DFT results

SiC (P6₃mc, no. 186), shear displacement of 1/3[21̄1̄0] across the (0001) slip plane, 4H stacking, shuffle-type plane, 2×10²⁰ conduction electrons per cubic centimetre by LDA on r2SCAN geometries (remark: not checked against measurements) → unstable stacking energy, atoms relaxed only perpendicular to the fault plane 3922 mJ/m²
GaP (F4̄3m, no. 216), shear displacement of 1/6[112̄] across the (111) slip plane, glide set, 3% normal compression of the slip plane, enthalpy-type fault energy at the fixed normal stress this strain produces by LDA on r2SCAN geometries (remark: not checked against measurements) → unstable stacking energy, atoms relaxed only perpendicular to the fault plane 1631 mJ/m², γ-surface energy at the full slip vector, atoms relaxed only perpendicular to the slip plane 62.2 mJ/m²
CdSe (F4̄3m, no. 216), shear displacement of 1/2[11̄0] across the (111) slip plane, glide set by HSE06 on r2SCAN geometries (remark: not checked against measurements; the cell has little or no gap) → unstable stacking energy, atoms relaxed only perpendicular to the fault plane 1941 mJ/m²
ZnTe (F-43m), slip by 1/6[11-2] on (111), in the glide set by LDA on r2SCAN geometries (remark: not checked against measurements) → unstable stacking energy, atoms relaxed only perpendicular to the fault plane 720 mJ/m², γ-surface energy at the full slip vector, atoms relaxed only perpendicular to the slip plane 26.6 mJ/m²
CdS (F4̄3m, no. 216), shear displacement of 1/2[110] across the (001) slip plane, slip between atomic layers separated by 1.47 Å by LDA on r2SCAN geometries (remark: not checked against measurements) → unstable stacking energy, atoms relaxed only perpendicular to the fault plane 1245 mJ/m²
C (Fd-3m), slip by 1/2[1-10] on (111), in the shuffle set, with 10×10²⁰ free holes per cm³ by PBEsol on r2SCAN geometries (remark: not checked against measurements) → γ_usf, relaxed parallel as well as perpendicular to the slip plane 8732 mJ/m²